DFT results

r2SCAN+rVV10 gives Si on the As site (Si_As) in ordered AlSb0.5As0.5 in P-4m2 (atomically ordered alloy) a QTAIM charge of the Si atom with the defect in the 0 charge state of -2.25 e and a QTAIM charge of the Si atom with the defect in the -1 charge state of -2.34 e.